Formula & Space group & System & Functional & Remark & Result \\
\hline
reaction Al(CH3)3* → Al(CH3)2* + CH3* on Al-terminated θ-CuAl2(001) precovered with 2.2 dmap per nm² & - & 1.83 nm² cell, dmap: 1-dimethylamino-2-propoxide & harmonic transition-state theory on r2SCAN+rVV10//rev-vdW-DF2 & the same calculation in rev-vdW-DF2 missed its lab check on clean surfaces' barriers; the surface itself rearranges; the layer rearranges into a higher form than its reference, and a lower one may exist; getting through the layer probably has a higher barrier; may be too fast, as any rise to the separated fragments isn't counted & lg(k_fwd/s⁻¹) at 200 °C 3.0; lg(k_fwd/s⁻¹) at 300 °C 4.6; lg(k_fwd/s⁻¹) at 400 °C 5.8; log10 of the reactive sticking coefficient at 300 °C, neglecting site blocking by the layer -2.9 \\
gas-phase reaction CH3C(O)OH + Si(O)(OSiH3)3 → CH2C(O)OH + Si(OH)(OSiH3)3 & - & second reactant: a molecular model of a non-bridging oxygen, which is an Si-O radical; surface modeled: silica & ωB97M-V//ωB97X-D3(BJ) & not checked against measurements & ΔH‡ (298 K, doublet path, vs. separated reactants) -14.8 kJ/mol \\
a-In–Ga–Zn–O with cation ratio In:Ga:Zn = 1:3:2 & - & Ga atom (bonded to 4 O; 3.67 Å from the defect) at an O vacancy (charge 0; the missing O was bonded to 2 Ga and 1 Zn; nearest metals Ga at 1.6 Å, Ga at 1.7 Å, Zn at 1.8 Å, Ga at 3.7 Å and Zn at 3.9 Å) & HSE06 on r2SCAN geometries & such values missed their lab check; a learned potential made the glass & ⁷¹Ga quadrupolar coupling constant C_Q -19.2 MHz \\
bulk diffusion of Al in fcc Cu & - & - & PBEsol & the same calculation in r2SCAN missed its lab check & Em of the substitutional Al–Cu vacancy pair 0.78 eV \\
gas-phase dissociative ionization e⁻ + Si(NMe2)(OEt) → Si(OEt)⁺ + NMe2 + 2 e⁻ & - & - & PBE0-D3(BJ)//ωB97X-D3(BJ) & not checked against measurements & Eth (thermochemical, 0 K) 10.03 eV \\
monoclinic (P21/c) ZrO2 with Sc on 6.25% of the cation sites and compensating vacancies on 1.56% of the O sites & - & stress-free, one quasi-random Zr30Sc2O63 cell & LDA & not checked against measurements & min(apc, bpc, cpc) 5.093 angstrom; intermediate edge length of the pseudocubic cell 5.166 angstrom; longest pseudocubic lattice constant 5.245 angstrom \\
an isolated pair of neutral Zn and Re atoms & - & lowest electronic state found, the interaction energy over the bare nuclei's repulsion & scalar-relativistic r2SCAN & not checked against measurements & Coulomb screening function at an internuclear distance of 0.8 Å 0.0109; Coulomb screening function at an internuclear distance of 0.9 Å 0.00733 \\
GeSi3 & #115 & Rh-on-Si substitution (Rh(Si)), ordered alloy, Wyckoff position 1c coordinated by 4 Si atoms at 2.36 Å on average & HSE06 & this method missed its lab check & most positive stable charge state 1 e; q_min (lowest stable charge state) -1 e \\
the gas-phase dissociation Al(vinyl)3⁻ → Al(vinyl)2⁻ + C2H3 & - & - & ωB97M-V//ωB97X-D3(BJ) & not checked against measurements & D(0 K) 2.96 eV \\
the aqueous cleavage of the Si-C bond of Si(OH)3-CH2Cl (a cluster model of a low-k film, as made or after a plasma) by F⁻ & - & 3 further explicit waters, etchant at 1 mol/L, associative path & ωB97M-V/C-PCM//B3LYP-D4 & this method missed its lab check & activation free energy at 25 °C (largest rise from the reactants or any earlier minimum) 112.8 kJ/mol; per-bond log10 TST rate (rate in s⁻¹) for 1 M etchant at T = 25 °C -7.0 \\
alpha-quartz SiO2 & P3221 & B on Si's site & r2SCAN with HSE06 band edges + a polaron self-interaction correction & the host's gap may be too narrow; this method missed its lab check & E(−/0) - E_VBM 2.91 eV; E_CBM - E(−/0) 4.88 eV \\
4H-SiC & - & Pt-on-Si substitution (Pt(Si)), 4H, Si(h) site, charge state -1, 3 unpaired electrons, free-carrier scattering neglected, directionally averaged & HSE06 (partly with r2SCAN force constants) + T-matrix and Boltzmann transport & the same calculation in r2SCAN missed its lab check on dopants that give free carriers; the defect's scattering is probably a little low; leaves out scattering by the defect's spin or reorientation; from a small supercell, whose images affect the defect strongly & number density of defects degrading the 300 K lattice thermal conductivity by 10% 1.6e+18 per cm³; number density of defects degrading the 300 K lattice thermal conductivity by 50% 3.1e+19 per cm³ \\
amorphous Ga-Zn oxide (Ga:Zn = 2:1) & - & Zn atom (neighbours O at 1.92, 1.93, 1.95 and 2.23 Å; nearest metal Ga at 2.93 Å; 3.97 Å from the defect) at an O vacancy (charge +1; the missing O was bonded to 3 Ga; nearest metals Ga at 1.5 Å, Ga at 2.0 Å, Ga at 2.9 Å, Zn at 3.4 Å and Ga at 3.5 Å) & HSE06 on r2SCAN geometries & not checked against measurements; a learned potential made the glass; the isotropic part lacks core polarization; this form is never the stable one in HSE06 & a_iso(⁶⁷Zn) 7.1 MHz; smallest-magnitude ⁶⁷Zn A-tensor principal component 6.6 MHz; ⁶⁷Zn HFC tensor principal value of intermediate magnitude 7.0 MHz; principal value of A(⁶⁷Zn) with the largest magnitude 7.9 MHz \\
gaseous Rh(NH3) & - & name: amminerhodium & ωB97M-V//ωB97X-D3(BJ) & not checked against measurements; unsure, as CCSD(T) disagrees; more diffuse functions might bind the anion more; the ion is at best metastable & VDE (anion) -0.05 eV \\
gas-phase dissociative electron attachment e⁻ + GaCl(NMe2)2 → GaCl(NMe2)⁻ + NMe2 & - & - & r2SCAN-D4//ωB97X-D3(BJ) & not checked against measurements & Eth (thermochemical, 0 K) 0.55 eV \\
gas-phase reaction SiMe3(Me-amd) → SiMe3 + Me-amd & - & Me-amd: N,N'-dimethylacetamidinato & a collision-limit estimate on CCSD(T)//PBE0-D3(BJ) & not checked against measurements; the program warned about an electronic state & log₁₀ of the upper-bound high-pressure-limit rate coefficient in s⁻¹ at 200 °C -26.2; log₁₀ of the upper-bound high-pressure-limit rate coefficient in s⁻¹ at 300 °C -18.1; log₁₀ of the upper-bound high-pressure-limit rate coefficient in s⁻¹ at 400 °C -12.4 \\
adsorbed Cu cluster of size n = 4 on Si(111) whose top Si atoms each carry one H & - & lowest-energy structure found, unreacted with the surface & rev-vdW-DF2 & the same calculation in r2SCAN+rVV10 missed its lab check; an atom lies within the surface; includes the cost of raising sunken adatoms to the surface; rests on an intact structure that is metastable against reacting with the surface & energy gain per atom on clustering of isolated adatoms (positive if clustering is favorable) 0.53 eV; detachment energy of one atom to an isolated adatom 1.23 eV \\
third intermediate in the aqueous cleavage of the Si-O bond of Si(NH2)(OH)2-OSiH3 (a cluster model of silicon oxynitride) by water (helped by H3PO4) & - & 3 further explicit waters, etchant at 1 mol/L, associative path; at this point: adduct & B3LYP-D4/C-PCM & - & silicon–oxygen separation along the bond to the leaving group 1.872 angstrom \\
aqueous cleavage of the In-N bond of [In(OH)3-NH2]⁻ (a cluster model of InN in an alkali) by H2O2 (keeping its O-O bond) & - & 3 added explicit waters, c(etchant) = 1 mol/L, via initial addition of the new group to the metal & PBE0-D3(BJ)/SMD//B3LYP-D4 & this method missed its lab check; the change with temperature is unreliable; the metal has fewer neighbors than in many solids, so may react far more easily than its film; the metal may hold too few waters; ωB97M-V's barriers on metals are below measured ones & per-bond log10 TST rate (rate in s⁻¹) for 1 M etchant at T = 80 °C 7.9 \\
amorphous Ga-Zn-O with Ga:Zn = 1:5 & - & Zn atom (neighbours O at 1.91, 1.93 and 1.93 Å; nearest metal Zn at 2.95 Å; 1.92 Å from the defect) at an O vacancy (charge +1; the missing O was bonded to 4 Zn; nearest metals Zn at 1.7 Å, Zn at 1.9 Å, Zn at 2.1 Å, Zn at 2.5 Å and Zn at 3.4 Å) & LAK on r2SCAN geometries & a learned potential made the glass; this form is never the stable one in HSE06 & s-orbital spin population in the atom's PAW sphere 0.004 electrons; p-orbital spin population in the atom's PAW sphere 0.016 electrons; d-orbital spin population in the atom's PAW sphere 0.012 electrons \\
Ga–O bond breaking mediated by two HF in the Ga2O3 model compound Ga(OH)2(H2O)-OGa(OH)2(H2O) in water & - & 3 more waters included explicitly, 1 mol dm⁻³ etchant with its components already associated, metal first takes up the new ligand & LC-ωPBE-D3(BJ)/SMD//B3LYP-D4 & this method missed its lab check; includes the metal's uptake of water; the metal may hold too few waters; forms with a further bridge, which can be much lower, were left out & Gibbs free energy of the product complex relative to the separated reactants at 25 °C -27.9 kJ/mol \\
Si diffusion along the Σ5 (310)[001] symmetric tilt grain boundary in bcc Mo & - & - & PBEsol & the same calculation in r2SCAN missed its lab check & diffusion activation energy along [001], including any defect formation 2.06 eV; diffusion activation energy along [1-30], including any defect formation 2.06 eV; activation energy difference relative to bulk diffusion, along the easiest direction -2.01 eV; difference between grain-boundary and bulk activation energies plus segregation energy (lowest-barrier direction) -2.49 eV \\
aqueous-phase scission of the silicon–nitrogen bond in Si(OH)3-N(CH3)2 (a molecular model for SiCN) by H3PO4 & - & associative attack at 1 molar etchant, with 3 more water molecules included explicitly & PBE0-D3(BJ)/SMD//B3LYP-D4 & this method missed its lab check; ωB97M-V's Si-N barriers are far below those from measured etch rates & activation free energy at 25 °C (largest rise from the reactants or any earlier minimum) 26.5 kJ/mol; per-bond log10 TST rate (rate in s⁻¹) for 1 M etchant at T = 25 °C 8.2 \\
Lu3Ge4 & #63 & crystal structure from r²SCAN, cell edges a, b, c in order of increasing length & PBEsol & - & ballistic conductance per unit area across the (001) plane 0.297 ×10¹⁵ S/m²; ballistic conductance per unit area across the (100) plane 0.327 ×10¹⁵ S/m²; ballistic conductance per unit area across the (010) plane 0.257 ×10¹⁵ S/m²; ballistic conductance per unit area across the (110) plane 0.319 ×10¹⁵ S/m²; ballistic conductance per unit area across the (101) plane 0.326 ×10¹⁵ S/m²; ballistic conductance per unit area across the (011) plane 0.259 ×10¹⁵ S/m² \\
amorphous In-Ga-Zn oxide (In:Ga:Zn = 1:1:2) & - & O atom (bonded to 2 In, 1 Ga and 1 Zn; 3.59 Å from the defect) at interstitial H (charge -1; as H on metal; nearest metals Zn at 1.7 Å, In at 1.9 Å, Ga at 2.9 Å, Zn at 3.4 Å and Zn at 3.5 Å) & r2SCAN & not checked against measurements; a learned potential made the glass; usually not the lowest form at this charge; without the cell's charged background, about 0.2 eV higher per unit of positive charge; with the core hole its sign may differ & O 1s binding energy shift without final-state effects, relative to the O average in the defect-free film 0.23 eV; ΔEB(O 1s, initial state) with respect to the same site in the defect-free cell -0.05 eV \\
Ru & #194 & nitrogen interstitial at the I1 intrinsic stacking fault on the (0001) plane & r2SCAN & not checked against measurements & ΔE_seg, most favourable site in the fault, negative values favouring segregation -0.937 eV \\
decomposition of surface-bound CH3CH2CH2 to surface-bound CH3CH2CH and hydrogen adatom on Co(0001) & - & - & optB88-vdW//rev-vdW-DF2 & not checked against measurements & ΔE_rxn (species adsorbed separately) -0.13 eV \\
gas-phase dissociative electron attachment e⁻ + SiMe3(OH) → SiMe2(OH) + CH3⁻ & - & - & r2SCAN-D4//ωB97X-D3(BJ) & not checked against measurements & Eth (thermochemical, 0 K) 3.78 eV \\
scandium-doped wurtzite GaN (50% of cation sites) & - & (0001) film, -2% biaxial strain, Ga24Sc24N48 SQS cell, homogeneous polarization switching via the h-BN-like structure & r2SCAN+rVV10 & this method missed its lab check; real films switch at far lower fields & Ec (intrinsic, max. path slope, forward) 22.6 MV/cm; intrinsic coercive field for backward switching, from the steepest slope of the energy path 22.3 MV/cm \\
amorphous Si3N4 network & - & reaction Si-N + H2S → Si-SH + H-N of one molecule with one Si-N bond, a single typical 1.74 Å bond between the attacked Si (bound to 4 N) and the leaving N (bound to 3 Si, angles to the bond 109° and 130°) & PBE0-D3(BJ) on r2SCAN+rVV10 geometries & barely checked against measurements; a learned potential made the glass; other bonds change too; probably about 0.2 eV too low, to judge by coupled cluster on molecules; the attacked bond doesn't fully break & TS energy (relative to the isolated molecule and bare glass) 4.05 eV \\
2H-MoTe2 & P63/mmc & Zr on Mo's site, with the pure elements as reservoirs & HSE06 & a hybrid suits this metal reservoir poorly; not checked against measurements & defect formation enthalpy with the Fermi energy at midgap -1.45 eV; most stable charge state with the Fermi level at midgap -1 e; E_form at the VBM (q = 0) -1.14 eV; E_form at the VBM (q = -1) -0.84 eV; E_form at the VBM (q = -2) -0.19 eV \\
the gas-phase dissociative ionization e⁻ + InCl3(NMe3) → InCl3⁺ + NMe3 + 2 e⁻ & - & - & PBE0-D3(BJ)//ωB97X-D3(BJ) & not checked against measurements & Eth (thermochemical, 0 K) 12.35 eV \\